{"compound": "Ti₂SrBaO₆", "space_group": "R3m, #160", "method": "rigid-ion Morse (force field)", "remark": "doubtful: the cell and its end members may not have kept one structure", "enthalpy of mixing ΔH_mix from the R3m end members BaTiO₃ and SrTiO₃ [meV/atom]": 5.879}